Q: What does SOGGA give for La₂YIn₃SeS₅ in Cm (remark: doubtful: it includes the strain energy of another functional's geometry)?
A: The energy of mixing from La2YIn3S6 and La2YIn3Se6 in the C2/m structure is -1.618 meV/atom.